Simulation summary

Formula; System; Functional; Remark; Result
interstitial H at the coincidence interface of B20 CoSi(001) with bcc Ta(110); 1.15 nm² of interface per solute atom, supercell with 6:15 surface cells, rotation angle 1°, in-plane strains in Ta of 2.7% and -3.2%; r²SCAN; "not checked against measurements; an idealized interface, with no sites tried inside the Ta; the host has moments that may be an artifact; the interface was relaxed in a higher electronic state; the conductor would break within itself first"; free-surface segregation energy from an interstitial site in bulk CoSi (negative if bound) (solute on the CoSi fracture surface) -1.29 eV
interstitial oxygen at the coincidence boundary between B20-type CoSi(001) and the N-terminated TiN(111) surface; one solute per 1.15 nm² of interface, lattice-matched at 6:15 surface cells with a 0° twist, mismatch strain of 1.5% and -2.4% taken up by TiN; r²SCAN; "not checked against measurements; an idealized interface, with no sites tried inside the TiN; may not be fully relaxed; the host has moments that may be an artifact; the interface was relaxed in a higher electronic state"; free-surface segregation energy from an interstitial site in bulk CoSi (negative if bound) (solute on the CoSi fracture surface) -4.05 eV
interstitial H at the coincidence interface of B20 CoSi(001) with two sheets of graphene; solute coverage of one atom per 0.77 nm², surface unit cells matched 4:15, relative rotation 15°, 0.8% and -3% strain on graphene; r2SCAN+rVV10; "not checked against measurements; an idealized interface, with no sites tried inside the graphene; may not be fully relaxed; the host has moments that may be an artifact; the interface was relaxed in a higher electronic state"; free-surface segregation energy from an interstitial site in bulk CoSi (negative if bound) (solute on the graphene fracture surface) 0.62 eV
interstitial C at the coincidence interface of B20 CoSi(001) with Ti(0001); 1.15 nm² of interface per solute atom, supercell with 6:15 surface cells, rotation angle 0°, in-plane strains in Ti of 3.4% and -0.5%; r²SCAN; "not checked against measurements; an idealized interface, with no sites tried inside the Ti; the partner has distorted; the host has moments that may be an artifact; the interface was relaxed in a higher electronic state; a lower, rearranged form isn't counted; the conductor would break within itself first"; free-surface segregation energy from an interstitial site in bulk CoSi (negative if bound) (solute on the Ti fracture surface) -5.50 eV